Calculated properties

CH2NC(CH3)NC adsorbed on Ru(10-15) by rev-vdW-DF2 -> minimum adsorbate–surface C–Ru distance 2.08 Å, minimum adsorbate–surface N–Ru distance 2.03 Å, length of the longest C-N bond within the adsorbed species 1.42 Å, d(C–C) in the adsorbate 1.49 Å